Calculated properties

underdense amorphous InGaZnO₄ of density 5.24 g/cm³, In atom (neighbours O at 2.08, 2.16, 2.17 and 2.20 Å; nearest metal In at 2.93 Å; 2.22 Å from the defect) with the most spin in its sphere at an O vacancy (charge +1; the missing O was bonded to 1 In and 2 Zn; nearest metals Zn at 2.0 Å, In at 2.2 Å, Zn at 2.9 Å, Ga at 3.1 Å and Ga at 3.3 Å)
functional: r²SCAN
remark: not checked against measurements; a learned potential made the glass; it may ionize in a larger cell; this method's Ga and In couplings were 30 to 70% too small in two measured radicals; the isotropic part lacks core polarization; this form is never the stable one in HSE06
isotropic ¹¹⁵In hyperfine coupling: 3461 MHz
principal ¹¹⁵In hyperfine value (smallest in size): 3421 MHz
principal ¹¹⁵In hyperfine value (middle in size): 3423 MHz
principal ¹¹⁵In hyperfine value (largest in size): 3539 MHz